Computed values

Formula  Symmetry  Case  Method  Remark  Result
OH-terminated m-HfO$_2$($\bar{1}$11) (terminal OH: 2.3 nm⁻², bridging OH: 2.3 nm⁻²)  -  Hf atom (bonded to 4 O, and to 2 O of the surface) of intact adsorbed Hf(OtBu)4, adsorbed at a surface density of 0.57 × 10¹⁴ per cm²  HSE06 ΔSCF on r2SCAN+rVV10 geometries  its lab check passed, but had no case like this; its calibration, in a metal, may not carry over; less sure for a transition metal in a compound  Hf 4f7/2 BE (vs. E$_{vac}$ of the adsorbate-free surface, one-point calibration to experiment) 21.38 eV
amorphous InGaZnO_x (In/Ga/Zn molar ratio 2/1/1)  -  O atom (neighbours Ga at 1.81 Å (which has 4 O), Zn at 1.95 Å (4 O), In at 2.04 Å (5 O)), defect-free, melt-quenched sample 5, broadened by 1 eV, energy scale aligned to the experimental peak of ZnO  r2SCAN with half a core hole  such values missed their lab check; a learned potential made the glass  oxygen K-edge photoabsorption onset (defined by σ reaching 0.25 Mb) 531.64 eV; O K-edge XAS centroid (528–548 eV) 539.16 eV; energy of the 1st of 4 peaks in the oxygen K-edge X-ray absorption spectrum 534.0 eV; hν at the 2nd of 4 O K-edge absorption maxima 536.5 eV; O K-edge photoabsorption peak location (no. 3 of 4) 539.1 eV; photon energy of the 4th of 4 absorption maxima at the oxygen K edge 542.3 eV
hexagonal La$_2$O$_3$  P$\bar{3}$m1  point defect $\mathrm{Ge_{La}}$, net magnetization 0 μB (q = -1), 1 μB (q = -2)  HISS  one charge is never the lowest (negative U); such values missed their lab check  vertical photoionisation energy for electron release from charge state -2 2.58 eV
clean Ir(111) single-crystal surface  -  ordered monolayer of the thiol C6HF5S (R-SH → RS* + ½ H2, R = pentafluorophenyl), 3.93 molecules/nm², 2 per cell  r2SCAN+rVV10 on rev-vdW-DF2 geometries  this kind of calculation missed its lab check; such changes were mostly too negative  coating-induced work function change -0.34 eV
Ru  P6$_3$/mmc  ordered alloy formed by replacing 1 out of every 16 Ru atoms with Ge, neutral Ru$_{15}$Ge supercell, space group P$\bar{6}$m2, uniaxial tension along [0001], all other stress components relaxed  RPBE  -  true stress in tension at 12.5% strain 29.4 GPa; true stress in tension at 13.8% strain 28.7 GPa; true stress in tension at 15% strain 28.0 GPa
aqueous [RuO(C$_3$H$_2$O$_4$)(H$_2$O)$_3$] complex  -  octahedral, triplet, ligand bound by 2 carboxyl O; ligand, in any protonation state: malonate  ωB97M-V/SMD//B3LYP-D4 with no outer waters  -  q$_{IAO}$(Ru) 1.45 e; IAO partial charge summed over the malonate ligand -1.32 e; mean IAO charge of the aqua ligands 0.17 e; q$_{IAO}$(O$_{oxo}$) -0.64 e; most positive H atomic charge (IAO) 0.446 e; Ru spin population 1.22
alpha-NbO2  I41/a  interstitial Ag, with the pure elements as reservoirs  rev-vdW-DF2 with HSE06 band edges  a lower state may be missing; not checked against measurements  formation energy (E$_F$ = E$_g$/2) 4.39 eV; stable charge state q at midgap E$_F$ 1 e
(110)-oriented silicon with hydrogen surface termination outside the reaction site  -  band of the scissor of SiH2 bonded to Ge and Si (one mode per cell) at the reacting site after the step Si2H6(g) → Si2H5* + H* (at two bonded surface atoms (bare Si and bare Ge)), in-plane cell area of 1.3 nm²  r2SCAN+rVV10  not checked against measurements; the product may have lower forms  IR intensity per cell from the dynamic dipole normal to the surface 8.3 km/mol
GaN  -  $\mathrm{F_{N}}$–$\mathrm{Fe_{Ga}}$ pair, charge +2, spin 5/2, about Cs symmetry, nucleus: Fe with 3 N at 1.91 to 1.92 Å and 1 F at 2.10 Å, part of the defect and with the most spin  r2SCAN on HSE06 geometries  -  site spin magnetisation (Voronoi-cell integration) 3.998 electrons
gaseous CCl2I2  -  name: dichlorodiiodomethane  binary-encounter-Bethe (BEB) theory on G0W0 levels//ωB97X-D3(BJ)  not checked against measurements  total electron-impact ionization cross section at 70 eV 19.3 Å²; total electron-impact ionization cross section at 100 eV 18.0 Å²; total electron-impact ionization cross section at 200 eV 13.4 Å²; total electron-impact ionization cross section at 500 eV 7.46 Å²; total electron-impact ionization cross section at 1000 eV 4.43 Å²
amorphous InGaZnO_x (In/Ga/Zn molar ratio 1/3/6)  -  O atom (bonded to 2 Ga and 1 Zn at 1.82 to 2.03 Å), defect-free quenched configuration #7  HSE06 on r2SCAN geometries  such values missed their lab check; a learned potential made the glass  ¹⁷O NMR quadrupolar coupling parameter C_Q 5.32 MHz
AsGa  -  $\mathrm{C_{As}}$–$\mathrm{Ga_{As}}$ pair, charge 0, spin 1/2, about Cs symmetry, nucleus: Ga with 3 As at 2.41 to 2.48 Å and 1 Ga at 2.52 Å, 2.52 Å from the atom with the most spin, mean of 2 alike  PBEsol on HSE06 geometries  probably depends on the cell's size; the isotropic part lacks core polarization  isotropic hyperfine parameter a(⁶⁹Ga) 150 MHz; Ga-69 dipolar hyperfine constant A$_{dip}$ (A∥ = A$_{iso}$ + 2A_dip) 31.1 MHz
clean MgO(100) surface  -  C atom (bonded to 3 F and C; C-F 1.33 to 1.37 Å, C-C 1.53 Å) of intact adsorbed hexafluoroacetylacetone (enol), adsorbed at a surface density of 0.71 × 10¹⁴ per cm²  PBEsol ΔSCF on r2SCAN+rVV10 geometries  not checked against measurements; at best metastable, as a reacted form is lower; a bond of the surface opens; less sure, as electrons probably drifted into a level that the hole pulls down  chemical shift of the carbon 1s binding energy relative to carbon bound to 3 F and C in Hhfac vapour, with its heavy neighbours 1.34, 1.34, 1.34 and 1.52 Å away -2.54 eV
Si$_{0.5}$Ge$_{0.5}$(100)-(2×1), each dimer atom carrying one H, after 4.9 HCl per nm² have adsorbed  -  reaction HCl(g) → HCl(surface, split or whole), surface area of 1.23 nm² per cell  HSE06//r2SCAN+rVV10  r2SCAN+rVV10 missed its lab check on metals; a rebuilt layer, which a real surface needn't reach; one random arrangement of the alloy  average ΔE of reaction over the coverage range from zero to the present coverage -0.68 eV; coverage-averaged reaction energy, 3.3 nm⁻² → this coverage -0.72 eV
amorphous indium tungsten zinc oxide (In:W:Zn = 3:1:2 in atomic ratio) with interstitial hydrogen  -  averaged over sites  DD-PBE0  a learned potential made the glass; not checked against measurements  reaction energy ΔE for converting the hydride to OH beside two trapped electrons in the -1 charge state -0.63 eV
hydroxylated α-Al2O3(0001), with 15.3 bridging OH per nm²  -  reaction O-H* + Si(OMe)4 → O-Si(OMe)3* + MeOH (first ligand exchange), 1.37 nm² cell  transition-state theory on rev-vdW-DF2//r2SCAN+rVV10  r2SCAN+rVV10 missed its lab check on barriers  base-10 log of the elementary-step rate constant, in s⁻¹, from the adsorbed initial state at 100 °C 6.1; base-10 log of the elementary-step rate constant, in s⁻¹, from the adsorbed initial state at 200 °C 7.4; base-10 log of the elementary-step rate constant, in s⁻¹, from the adsorbed initial state at 300 °C 8.3; base-10 log of the elementary-step rate constant, in s⁻¹, from the adsorbed initial state at 400 °C 8.9
Au$_2$Ca  Imma  single-crystalline, (101) top surface, I ∥ [11$\bar{1}$], specularity parameter p = 0 at all surfaces  r2SCAN + a Boltzmann size-effect model  not checked against measurements; its bulk resistivity comes from a calculation that missed its lab check  295 K resistivity of a square nanowire, 5 nm × 5 nm cross-section 51.1 μΩ cm; 295 K resistivity of a square nanowire, 10 nm × 10 nm cross-section 32.0 μΩ cm; 295 K resistivity of a square nanowire, 20 nm × 20 nm cross-section 22.5 μΩ cm
bare monoclinic ZrO2(-111)  -  reaction SiH3(NiPr2) → SiH3* + NiPr2* (dissociative adsorption), 1.33 nm² cell  HSE06-D3(BJ)//r2SCAN+rVV10  r2SCAN+rVV10 missed its lab check on barriers; a barrierless path may exist  transition-state energy above the adsorbed reactants 0.54 eV; relative energy of the TS (separated reactants = 0) -1.02 eV; E$_a$,rev 0.64 eV; overall ΔE‡ (greatest rise from any state to any that follows it) 0.54 eV
an As vacancy near the interface of HfO2 on Ga-terminated GaAs(001)  -  7.6 Å into the GaAs from interface 1, the upper cation-terminated (001) face of GaAs against HfO2, at a site bonded to 4 Ga  HSE06  one site in one model; the defect moves or rebonds away from this site  total spin moment in charge state -3 0.00 μB; d$_{min}$(Ga–Ga) across the vacancy, q = -3 2.40 Å
perovskite (BaZrO$_3$)_8 cell with Nd occupying 2 of the Ba positions and 1 more left vacant  -  lowest-energy supercell configuration found, free of stress, orthorhombic Pmm2, pseudocubic cell edges a ≤ b ≤ c  PBEsol on r2SCAN+rVV10 geometries  not checked against measurements  mean Born effective charge Z*$_{aa}$ of Zr 5.80 e; mean zirconium dynamical effective charge along the b axis 6.00 e; avg. Zr Born effective charge (BEC, cc component) 5.93 e; mean Born effective charge Z*$_{aa}$ of O -2.82 e; mean oxygen dynamical effective charge along the b axis -2.90 e; avg. O Born effective charge (BEC, cc component) -2.88 e
AlN(10-10), with one OH on each top Al and one H on each top N  -  C atom (bonded to 3 H and N; one of 8 alike) of intact adsorbed Hf(NMe2)4, coverage 1.08 per nm²  r2SCAN+rVV10  the surface is metastable, as it has a lower form; at best metastable, as a reacted form is lower  length of the shortest carbon–hydrogen bond 1.09 Å; maximum C–H bond length 1.10 Å; bond length d(C-N) 1.46 Å; height above the topmost non-hydrogen atom of the adsorbate-free surface 3.1 Å
12.5 cat% Al-doped polar orthorhombic ZrO$_2$ (Pca21) with charge-compensating vacancies on 3.12% of the oxygen sites and dopants sequentially filling neighboring cation layers perpendicular to the c axis  -  unstressed Zr$_{28}$Al$_4$O$_{62}$ supercell, single-domain, long axis labelled 1, positive 3 along the polarization relative to the fluorite parent phase  r2SCAN+rVV10  the polar phase is strongly distorted  e33^clamped-ion 0.50 C m⁻²; e33 (internal-strain contribution) -1.58 C m⁻²; clamped-ion elastic modulus C33 432 GPa
an extra Mo atom in amorphous SrTiO3  -  charge +6, Fermi level at mid-gap, mean over cells' lowest sites  HSE06 on r2SCAN geometries  not checked against measurements; a learned potential made the glass  solution energy relative to a free Mo atom -5.63 eV
GaN capped with SiO$_2$ on its polar surfaces  -  O atom (bonded to 1 Si at 1.60 Å and 1 Ga at 1.80 Å with an angle of 119°; 5.8 Å from the defect's centre; 1.1 Å into the amorphous SiO2 from the interface at the Ga face (0001) of GaN) at an O vacancy with added H (charge +1; 0.9 Å into the amorphous SiO2 from the interface at the Ga face (0001) of GaN) in a stack  PBEsol ΔSCF on HSE06 geometries  atoms' shifts narrowly missed their lab check; one small model of the interface  E$_B$(O 1s, with defect) − E$_B$(O 1s, same atom without defect) 0.26 eV; initial-state term of ΔE$_B$(O 1s) relative to the same atom in the defect-free model 0.28 eV; ΔE$_B$^final(O 1s), screening term only, vs. the same atom without the defect -0.02 eV